{"compound": "gas-phase conversion of Co(CH2CHCH2)(CO)3 to Co(OOH)(CO)3 via protonolysis by H2O2 with release of CH3CHCH2", "method": "r2SCAN-D4//ωB97X-D3(BJ)", "remark": "the same calculation in ωB97M-V missed its lab check on transition metals' reaction enthalpies", "ΔH_rxn at 298 K [kJ/mol]": 59.9}
{"compound": "gas-phase oxidative addition CoCp(CO) + GeH4 → CoH(GeH3)Cp(CO)", "method": "PBE0-D3(BJ)//ωB97X-D3(BJ)", "remark": "the same calculation in ωB97M-V missed its lab check on transition metals' reaction enthalpies", "ΔH_rxn at 298 K [kJ/mol]": -66.1}
{"compound": "gas-phase abstraction Ru(MeCp)2 + O → Ru(cyclo[C(CH2)CHCHCHCH])(MeCp) + OH", "method": "PW6B95-D3(BJ)//ωB97X-D3(BJ)", "remark": "the same calculation in ωB97M-V missed its lab check on transition metals' reaction enthalpies", "ΔH_rxn at 298 K [kJ/mol]": -44.2}
{"compound": "gas-phase abstraction Ti(CH3CH(CH3)O)4 + H → Ti(CH3CH(CH3)O)3(CH3C(CH3)O) + H2", "method": "ωB97M-V//ωB97X-D3(BJ)", "remark": "this method missed its lab check on transition metals' reaction enthalpies", "ΔH_rxn at 298 K [kJ/mol]": -55.5, "Gibbs free energy of the products relative to the reactants at 100 °C and 1 bar [kJ/mol]": -65.6, "Gibbs free energy of the products relative to the reactants at 200 °C and 1 bar [kJ/mol]": -68.8, "Gibbs free energy of the products relative to the reactants at 300 °C and 1 bar [kJ/mol]": -72.2, "Gibbs free energy of the products relative to the reactants at 400 °C and 1 bar [kJ/mol]": -75.7}
{"compound": "the gas-phase protolysis Pt(MeCp)(CH3)F2 + HF → Pt(MeCp)F3 + CH4", "method": "PBE0-D3(BJ)//ωB97X-D3(BJ)", "remark": "the same calculation in ωB97M-V missed its lab check on transition metals' reaction enthalpies", "ΔH_rxn at 298 K [kJ/mol]": 55.5}
{"compound": "the gas-phase protolysis Al(CH3CH(CH3)O)(CH3)2 + HBr → Al(CH3CH(CH3)O)(CH3)Br + CH4", "method": "ωB97M-V//ωB97X-D3(BJ)", "ΔH_rxn at 298 K [kJ/mol]": -166.7, "Gibbs free energy of the products relative to the reactants at 100 °C and 1 bar [kJ/mol]": -158.8, "Gibbs free energy of the products relative to the reactants at 200 °C and 1 bar [kJ/mol]": -156.6, "Gibbs free energy of the products relative to the reactants at 300 °C and 1 bar [kJ/mol]": -154.2, "Gibbs free energy of the products relative to the reactants at 400 °C and 1 bar [kJ/mol]": -151.7}
{"compound": "gas-phase silyl group transfer between InF3 and SiHCl3 producing In(SiCl3)F2 and HF", "method": "PW6B95-D3(BJ)//ωB97X-D3(BJ)", "remark": "not checked against measurements", "ΔH_rxn at 298 K [kJ/mol]": -7.3}
{"compound": "gas-phase ligand exchange In(CH3)3 + Al(N(CH3)2)3 → In(N(CH3)2)(CH3)2 + Al(N(CH3)2)2(CH3)", "method": "PBE0-D3(BJ)//ωB97X-D3(BJ)", "remark": "not checked against measurements", "ΔH_rxn at 298 K [kJ/mol]": 33.8}
{"compound": "the gas-phase insertion Nb(CH3)3Cl2 + SiF2 → Nb(SiClF2)(CH3)3Cl", "method": "CCSD(T)//ωB97X-D3(BJ)", "remark": "the same calculation in ωB97M-V missed its lab check on transition metals' reaction enthalpies", "ΔH_rxn at 298 K [kJ/mol]": -90.8}
{"compound": "the gas-phase ligand exchange WO(CH3)Cl3 + Al(CH3)3 → WO(CH3)2Cl2 + Al(CH3)2Cl", "method": "r2SCAN-D4//ωB97X-D3(BJ)", "remark": "not checked against measurements", "ΔH_rxn at 298 K [kJ/mol]": -52.2}
{"compound": "gas-phase conversion of IrClF5 to IrCl2F4 via protonolysis by HCl with release of HF", "method": "ωB97M-V//ωB97X-D3(BJ)", "remark": "this method missed its lab check on transition metals' reaction enthalpies; strong spin-orbit coupling is left out", "ΔH_rxn at 298 K [kJ/mol]": -28.5, "Gibbs free energy of the products relative to the reactants at 100 °C and 1 bar [kJ/mol]": -30.3, "Gibbs free energy of the products relative to the reactants at 200 °C and 1 bar [kJ/mol]": -30.8, "Gibbs free energy of the products relative to the reactants at 300 °C and 1 bar [kJ/mol]": -31.4, "Gibbs free energy of the products relative to the reactants at 400 °C and 1 bar [kJ/mol]": -31.9}
{"compound": "vapor-phase ligand metathesis of SnCl2 with Al(C2H5)3 giving Sn(C2H5)Cl and Al(C2H5)2Cl", "method": "ωB97M-V//ωB97X-D3(BJ)", "remark": "not checked against measurements", "ΔH_rxn at 298 K [kJ/mol]": -21.9, "Gibbs free energy of the products relative to the reactants at 100 °C and 1 bar [kJ/mol]": -26.2, "Gibbs free energy of the products relative to the reactants at 200 °C and 1 bar [kJ/mol]": -27.5, "Gibbs free energy of the products relative to the reactants at 300 °C and 1 bar [kJ/mol]": -28.9, "Gibbs free energy of the products relative to the reactants at 400 °C and 1 bar [kJ/mol]": -30.3}
{"compound": "gas-phase conversion of Mo(CH2CHCH2)4 to Mo(CH2CHCH2)3Cl via protonolysis by HCl with release of CH3CHCH2", "method": "r2SCAN-D4//ωB97X-D3(BJ)", "remark": "the same calculation in ωB97M-V missed its lab check on transition metals' reaction enthalpies", "ΔH_rxn at 298 K [kJ/mol]": -70.3}
{"compound": "the gas-phase oxidative addition Co(CH2CHCH2)(CO)2 + CH4 → CoH(CH2CHCH2)(CH3)(CO)2", "method": "CCSD(T)//ωB97X-D3(BJ)", "remark": "the same calculation in ωB97M-V missed its lab check on transition metals' reaction enthalpies; a large T1 diagnostic; a species has a lower, rearranged form; the path may end in a higher isomer of the product", "ΔH_rxn at 298 K [kJ/mol]": 94.7}
{"compound": "gas-phase protolysis Ru(acac)2(CO)2 + CH3CH(CH3)OH → Ru(CH3CH(CH3)O)(acac)(CO)2 + Hacac", "system": "Hacac: acetylacetone (enol), acac: acetylacetonate", "method": "ωB97M-V//ωB97X-D3(BJ)", "remark": "this method missed its lab check on transition metals' reaction enthalpies", "ΔH_rxn at 298 K [kJ/mol]": 146.0, "Gibbs free energy of the products relative to the reactants at 100 °C and 1 bar [kJ/mol]": 139.2, "Gibbs free energy of the products relative to the reactants at 200 °C and 1 bar [kJ/mol]": 137.4, "Gibbs free energy of the products relative to the reactants at 300 °C and 1 bar [kJ/mol]": 135.7, "Gibbs free energy of the products relative to the reactants at 400 °C and 1 bar [kJ/mol]": 134.1}
{"compound": "gas-phase abstraction W((CH3)3CN)2(N(CH3)2)2 + H → W((CH3)3CN)2(CH3NCH2)(N(CH3)2) + H2", "method": "ωB97M-V//ωB97X-D3(BJ)", "remark": "this method missed its lab check on transition metals' reaction enthalpies", "ΔH_rxn at 298 K [kJ/mol]": -56.9, "Gibbs free energy of the products relative to the reactants at 100 °C and 1 bar [kJ/mol]": -69.9, "Gibbs free energy of the products relative to the reactants at 200 °C and 1 bar [kJ/mol]": -73.6, "Gibbs free energy of the products relative to the reactants at 300 °C and 1 bar [kJ/mol]": -77.4, "Gibbs free energy of the products relative to the reactants at 400 °C and 1 bar [kJ/mol]": -81.3}
{"compound": "gas-phase abstraction from HfI4 by SiCl3 to form HfI3 and SiCl3I", "method": "r2SCAN-D4//ωB97X-D3(BJ)", "remark": "the same calculation in ωB97M-V missed its lab check on transition metals' reaction enthalpies; strong spin-orbit coupling is left out", "ΔH_rxn at 298 K [kJ/mol]": 57.2}
{"compound": "the gas-phase protolysis Cu(P(CH3)3)(acac) + N2H4 → Cu(P(CH3)3)(NH2NH) + Hacac", "system": "Hacac: acetylacetone (enol), acac: acetylacetonate", "method": "r2SCAN-D4//ωB97X-D3(BJ)", "remark": "the same calculation in ωB97M-V missed its lab check on transition metals' reaction enthalpies", "ΔH_rxn at 298 K [kJ/mol]": 115.1}
{"compound": "vapor-phase ligand metathesis of TaH3Cl2 with AlH3 giving TaH4Cl and AlH2Cl", "method": "CCSD(T)//ωB97X-D3(BJ)", "remark": "not checked against measurements", "ΔH_rxn at 298 K [kJ/mol]": 52.6}
{"compound": "gas-phase reaction RuCp2 + Si(OH)(OSiH3)3 → RuCp(OH) + Si(OSiH3)3(cyclo[CHCHCHCHCH])", "system": "second reactant: a molecular model of a lone silanol; surface modeled: silica", "method": "r2SCAN-D4//ωB97X-D3(BJ)", "remark": "not checked against measurements", "ΔH_rxn at 298 K [kJ/mol]": 340.2}
{"compound": "gas-phase conversion of W(CH3)6 to W(CH3)5I via protonolysis by HI with release of CH4", "method": "PBE0-D3(BJ)//ωB97X-D3(BJ)", "remark": "the same calculation in ωB97M-V missed its lab check on transition metals' reaction enthalpies", "ΔH_rxn at 298 K [kJ/mol]": -146.3}
{"compound": "gas-phase silylation NiCp(NO) + SiH4 → Ni(SiH3)(NO) + CpH", "method": "PBE0-D3(BJ)//ωB97X-D3(BJ)", "remark": "not checked against measurements; spin-contaminated", "ΔH_rxn at 298 K [kJ/mol]": 179.1}
{"compound": "the gas-phase ligand exchange Ti(CH3)2Cp2 + BH3 → TiH(CH3)Cp2 + BH2CH3", "method": "ωB97M-V//ωB97X-D3(BJ)", "remark": "not checked against measurements", "ΔH_rxn at 298 K [kJ/mol]": -48.1, "Gibbs free energy of the products relative to the reactants at 100 °C and 1 bar [kJ/mol]": -63.2, "Gibbs free energy of the products relative to the reactants at 200 °C and 1 bar [kJ/mol]": -67.0, "Gibbs free energy of the products relative to the reactants at 300 °C and 1 bar [kJ/mol]": -70.7, "Gibbs free energy of the products relative to the reactants at 400 °C and 1 bar [kJ/mol]": -74.3}
{"compound": "gas-phase insertion pathway from Ta(CH3)3Cl2 + SiCl2 to Ta(SiCl2CH3)(CH3)2Cl2", "method": "r2SCAN-D4//ωB97X-D3(BJ)", "remark": "the same calculation in ωB97M-V missed its lab check on transition metals' reaction enthalpies", "ΔH_rxn at 298 K [kJ/mol]": -176.9}
{"compound": "vapor-phase ligand metathesis of Ti(CH3)Cl3 with AlI3 giving Ti(CH3)Cl2I and AlClI2", "method": "ωB97M-V//ωB97X-D3(BJ)", "remark": "not checked against measurements", "ΔH_rxn at 298 K [kJ/mol]": 5.3, "Gibbs free energy of the products relative to the reactants at 100 °C and 1 bar [kJ/mol]": -1.8, "Gibbs free energy of the products relative to the reactants at 200 °C and 1 bar [kJ/mol]": -3.8, "Gibbs free energy of the products relative to the reactants at 300 °C and 1 bar [kJ/mol]": -5.7, "Gibbs free energy of the products relative to the reactants at 400 °C and 1 bar [kJ/mol]": -7.7}
{"compound": "gas-phase insertion WH2Cp2 + SiHCl → WH(SiH2Cl)Cp2", "method": "r2SCAN-D4//ωB97X-D3(BJ)", "remark": "the same calculation in ωB97M-V missed its lab check on transition metals' reaction enthalpies", "ΔH_rxn at 298 K [kJ/mol]": -255.7}
{"compound": "gas-phase reaction Ru(cyclo[CHCHCHCHN])(EtCp) + Si(CH3)(OSiH3)3 → Ru(cyclo[CHCHCHCHN])(CH3) + Si(OSiH3)3(cyclo[C(CH2CH3)CHCHCHCH])", "system": "second reactant: a molecular model of a methyl; surface modeled: a low-k organosilicate", "method": "PW6B95-D3(BJ)//ωB97X-D3(BJ)", "remark": "not checked against measurements", "ΔH_rxn at 298 K [kJ/mol]": 373.6}
{"compound": "gas-phase abstraction from Al(CH3)2Cl by GeH3 to form Al(CH3)2 and GeH3Cl", "method": "PW6B95-D3(BJ)//ωB97X-D3(BJ)", "ΔH_rxn at 298 K [kJ/mol]": 101.2}
{"compound": "the gas-phase protolysis MoBr4 + N2H4 → Mo(NH2NH)Br3 + HBr", "method": "PBE0-D3(BJ)//ωB97X-D3(BJ)", "remark": "the same calculation in ωB97M-V missed its lab check on transition metals' reaction enthalpies", "ΔH_rxn at 298 K [kJ/mol]": -2.3}
{"compound": "the gas-phase ligand exchange SiH2F2 + AlH3 → SiH3F + AlH2F", "method": "CCSD(T)//ωB97X-D3(BJ)", "remark": "not checked against measurements", "ΔH_rxn at 298 K [kJ/mol]": -37.9}
{"compound": "vapor-phase ligand metathesis of VOCl3 with SiH(CH3)3 giving VH(O)Cl2 and SiCl(CH3)3", "method": "PW6B95-D3(BJ)//ωB97X-D3(BJ)", "remark": "not checked against measurements", "ΔH_rxn at 298 K [kJ/mol]": 20.4}
{"compound": "abstraction reaction RhH(CO)4 + Br → Rh(CO)4 + HBr in the gas phase", "method": "PW6B95-D3(BJ)//ωB97X-D3(BJ)", "remark": "the same calculation in ωB97M-V missed its lab check on transition metals' reaction enthalpies", "ΔH_rxn at 298 K [kJ/mol]": -88.8}